{"compound": "quartz (SiO2)", "space_group": "P3221, #154", "system": "defect pair of an O self-interstitial and the H interstitial, charge +1, atom: O with 1 O at 1.46 Å and 2 Si at 1.75 to 1.76 Å, bonded to the defect's own O", "method": "r2SCAN ΔSCF", "remark": "such values missed their lab check", "initial-state part of the O 1s shift (relative to the perfect crystal) [eV]": 4.75}